Simulation summary

Task: estimate the DFT-HSE06 result for Ti3Te2O12 (P312).
Answer: calculated band gap 3.73 eV

Task: estimate the DFT-r2SCAN result for CaNb2Se4 (Pbcn).
Answer: volume 22.7 Å³ per atom

Q: What does DFT-r2SCAN give for Ca2BiTaO6 (R3)?
A: The shear modulus is 50 GPa and the Young's modulus is 127 GPa.

Task: estimate the r2SCAN+D4 result for SbTeSe4(001) (P2/m).
Answer: work function 5.37 eV

Task: estimate the DFT-PBEsol result for Na5Ca7Co4N12 (Pm) (remark: the magnetic order is undecided).
Answer: largest atomic moment 0.68 μB, magnetisation 0.01 T, size of the spin polarisation at Fermi level 9 % and lead of parallel spins over the best other order -22 meV per magnetic atom

Q: What does an optimally tuned hybrid (PBE-based, with a spin-orbit correction) give for rutile GeO2 (P42/mnm)?
A: The calculated excess of the least direct gap over the band gap, by the optimally tuned hybrid is 0.00 eV.

Task: estimate the DFT-r2SCAN result for Ti2Ru2PtTe (I4/mmm).
Answer: energy of formation -0.57 eV per atom

Q: What does DFT-r2SCAN give for ScTaB3H (R-3m)?
A: The mean surface energy of the equilibrium shape is 1.22 J/m², the share of the equilibrium shape on its main form of face is 61 %, the flatness of the equilibrium shape is 3.77, the elongation of the equilibrium shape is 1, the sphericity of the equilibrium shape is 0.70 and the formation energy of a 5 nm particle is -0.677 eV per atom.

Task: estimate the DFT-r2SCAN result for Ti3Co4Be7Si (Fm-3m).
Answer: energy above competing phases -1 meV/atom and states at Fermi level 0.36 per eV per atom

Task: estimate the r2SCAN+rVV10 result for the (101) surface of orthorhombic InS (Pnnm).
Answer: surface energy 0.47 J/m²

Task: estimate the r2SCAN+rVV10 result for Li2CaHf2N4 (R-3m).
Answer: density 7.71 g/cm³, energy above competing phases 0 meV/atom and cohesive energy 5.86 eV/atom

Q: What does DFT-r2SCAN give for HfTi2Ni2(10-1) (C2/m) (non-spin-polarized)?
A: The surface energy is 1.99 J/m².

Q: What does DFT-r2SCAN give for Ta3HgC2S2 (R-3m)?
A: The energy of formation is -0.79 eV per atom.

Task: estimate the DFT-r2SCAN result for LaCo2Al2 (P4/nmm).
Answer: calculated band gap 0.00 eV

Task: estimate the HSE06, as a correction to r2SCAN+rVV10 result for the (001) surface of BiTa6O10(AsO4)5 (P1) (remark: a learned potential puts a cut that couldn't be used 0.07 J/m² lower).
Answer: ionisation energy by HSE06 10.64 eV and electron affinity by HSE06 at the most stable face 7.53 eV

Task: estimate the DFT (LDA) result for Sr2Pt5B2 (P4/mmm).
Answer: volume 17.0 Å³ per atom